Simulation summary

Formula; Method; Remark; Result
largely disordered BeTa on a ZrO2 substrate; r2SCAN; a learned potential made the glass; "Φm of the separated electrode 4.012 eV; rigid work of separation 3.984 J m⁻²"
crystalline Ni3V on a HfO2 substrate; r2SCAN; a learned potential made the glass; "Φm of the separated electrode 4.623 eV; rigid work of separation 2.472 J m⁻²"
Rh3Pd on amorphous Al2O3; r2SCAN; a learned potential made the glass; "Φm of the separated electrode 4.759 eV; rigid work of separation 1.085 J m⁻²"
largely disordered AgOs on a ZrO2 substrate, with 2 O/nm² at the interface; r2SCAN; a learned potential made the glass; "Φm of the separated electrode 5.147 eV; rigid work of separation 2.046 J m⁻²"
RhRu on an Al2O3 substrate; r2SCAN; a learned potential made the glass; "Φm of the separated electrode 4.655 eV; rigid work of separation 1.411 J m⁻²"
crystalline Ta on an Al2O3 substrate, with 2 O/nm² at the interface; r2SCAN; a learned potential made the glass; "Φm of the separated electrode 4.692 eV; rigid work of separation 2.868 J m⁻²"
largely disordered SrZr on amorphous ZrO2 with 4.5 O/nm² between them; r2SCAN; a learned potential made the glass; Φm of the separated electrode 2.981 eV
Mo3Ti on an Al2O3 substrate; r2SCAN; a learned potential made the glass; "Φm of the separated electrode 3.864 eV; rigid work of separation 2.498 J m⁻²"
crystalline PtRe on amorphous ZrO2; r2SCAN; a learned potential made the glass; "Φm of the separated electrode 5.293 eV; rigid work of separation 2.587 J m⁻²"
largely disordered Be3Al on a HfO2 substrate, with 4.5 O/nm² at the interface; r2SCAN; a learned potential made the glass; Φm of the separated electrode 4.352 eV
NbSb on amorphous HfO2; r2SCAN; a learned potential made the glass; "Φm of the separated electrode 4.401 eV; rigid work of separation 0.542 J m⁻²"
crystalline W3MoC4 on a ZrO2 substrate, with 2 O/nm² at the interface; r2SCAN; a learned potential made the glass; "Φm of the separated electrode 5.286 eV; rigid work of separation 2.943 J m⁻²"
Cd on a HfSiO4 substrate; r2SCAN; a learned potential made the glass; "Φm of the separated electrode 3.826 eV; rigid work of separation 0.290 J m⁻²"
crystalline HfNb on a ZrO2 substrate; r2SCAN; a learned potential made the glass; "Φm of the separated electrode 4.179 eV; rigid work of separation 4.508 J m⁻²"
crystalline V3HfN4 on a HfO2 substrate; r2SCAN; a learned potential made the glass; "Φm of the separated electrode 3.113 eV; rigid work of separation 2.137 J m⁻²"
crystalline Ni3Al on a HfSiO4 substrate; r2SCAN; a learned potential made the glass; "Φm of the separated electrode 4.778 eV; rigid work of separation 1.069 J m⁻²"
crystalline Nb3MoN4 on a HfO2 substrate, with 7 O/nm² at the interface; r2SCAN; a learned potential made the glass; Φm of the separated electrode 6.248 eV
MgTa on amorphous HfSiO4; r2SCAN; a learned potential made the glass; "Φm of the separated electrode 3.269 eV; rigid work of separation 1.556 J m⁻²"
crystalline Ta3ZrN4 on amorphous Al2O3 with 2 O/nm² between them; r2SCAN; a learned potential made the glass; "Φm of the separated electrode 5.677 eV; rigid work of separation 2.121 J m⁻²"
crystalline HfTiN2 on an Al2O3 substrate; r2SCAN; a learned potential made the glass; "Φm of the separated electrode 2.488 eV; rigid work of separation 1.774 J m⁻²"
crystalline TiN on amorphous HfSiO4 with 4.5 O/nm² between them; r2SCAN; a learned potential made the glass; Φm of the separated electrode 5.654 eV
crystalline HfMoN2 on an Al2O3 substrate; r2SCAN; a learned potential made the glass; "Φm of the separated electrode 2.978 eV; rigid work of separation 1.809 J m⁻²"
crystalline Zr on a ZrO2 substrate, with 7 O/nm² at the interface; r2SCAN; a learned potential made the glass; "Φm of the separated electrode 3.612 eV; rigid work of separation 3.229 J m⁻²"
Pd3Ni on a ZrO2 substrate; r2SCAN; a learned potential made the glass; "Φm of the separated electrode 4.842 eV; rigid work of separation 1.533 J m⁻²"